1. AlAsO4 in I-4: HSE06@PBE calculated energy gap 6.20 eV